Calculated properties

## Pb3HgS4 (P-43m)
PET-OMAD-S (machine-learned potential) results
lowest optical phonon at the zone centre (negative if imaginary): -37.22 cm⁻¹

## Co₂MnPd (P4/nmm, tetragonal)
LDA results
lowest optical phonon at the zone centre (negative if imaginary): 95.33 cm⁻¹

## NbNi₄Co (F4̄3m, cubic)
PBEsol results
lowest optical phonon at the zone centre (negative if imaginary): 86.57 cm⁻¹

## W₅Mn₃ (I4/mmm, tetragonal)
r2SCAN results
remark: doubtful
lowest optical phonon at the zone centre (negative if imaginary): 114.2 cm⁻¹

## wurtzite CdS (P63mc), -1% biaxial strain in the (10-10) plane
PBEsol results
lowest optical phonon at the zone centre (negative if imaginary): 41.10 cm⁻¹

## Zr₃PO (R3̄, rhombohedral)
SevenNet-0 (machine-learned potential) results
lowest optical phonon at the zone centre (negative if imaginary): 100.5 cm⁻¹

## Co4NiAl3 (P4mm)
PET-OMat-S (machine-learned potential) results
lowest optical phonon at the zone centre (negative if imaginary): 118.6 cm⁻¹

## Ca₂N (dicalcium nitride) (R3̄m, rhombohedral)
rev-vdW-DF2 results
lowest optical phonon at the zone centre (negative if imaginary): 165.8 cm⁻¹

## CaCu₂Sn₂ (I4/mmm, tetragonal)
SevenNet-0 (machine-learned potential) results
lowest optical phonon at the zone centre (negative if imaginary): -58.75 cm⁻¹

## TaFe₂Al (P4/mmm, tetragonal)
PET-OMat-S (machine-learned potential) results
lowest optical phonon at the zone centre (negative if imaginary): 145.1 cm⁻¹

## Mn3Co2Pt3Ni4 (P2/m)
PET-OMat-S (machine-learned potential) results
lowest optical phonon at the zone centre (negative if imaginary): 53.16 cm⁻¹

## Mn₂ZnGa (P4/mmm, tetragonal)
PET-OMat-S (machine-learned potential) results
lowest optical phonon at the zone centre (negative if imaginary): 151.1 cm⁻¹